Simulation summary

## amorphous InGaZnO4 cooled from the melt at 3 K/ps, In atom (bonded to 4 O; 3.44 Å from the defect) at an O vacancy holding two H (charge +2; as one H on metal and a hydroxyl; the missing O was bonded to 3 Ga; nearest metals Ga at 1.6 Å, Ga at 2.1 Å, Ga at 2.7 Å, Ga at 2.9 Å and In at 3.4 Å)
HSE06 on r2SCAN geometries results
remark: such values missed their lab check, which had only other elements; a learned potential made the glass; includes a lasting rearrangement of the glass
quadrupole coupling C_Q of ¹¹⁵In: -174 MHz